Calculated properties

Al<sub>4</sub>ZnNi [I4<sub>1</sub>/amd, tetragonal] / PBEsol / V/N: 15.9 Å3/atom
BiCuBaTe<sub>3</sub> [P2<sub>1</sub>/m, monoclinic] / r2SCAN / V/N: 34.1 Å3/atom